Simulation summary

| Crystal | Symmetry | Functional | Result |
|---|---|---|---|
| CuZn₃O₃ | P4/nmm, no. 129 | r2SCAN meta-GGA | ρ 6.29 g/cm3; ΔE vs. competing phases 288 meV per atom; cohesive energy E_c 3.52 eV per atom; N(E_F) 0.05 per eV per atom |
| HfTi₂O₅ | Cmcm, no. 63 | r2SCAN+U | average volume per atom 12.8 Å3/atom |
| Bi₂CoSnO₆ | C2/c, no. 15 | r2SCAN+U+rVV10 | site magnetic moment (max.) 2.62 μ_B; saturation magnetization 0.00 T; energy of the lowest non-ferromagnetic order relative to the ferromagnetic state -4 meV per magnetic atom |
| K₂CrMnH₇ | Pca2₁, no. 29 | r2SCAN meta-GGA | average volume per atom 14.0 Å3/atom |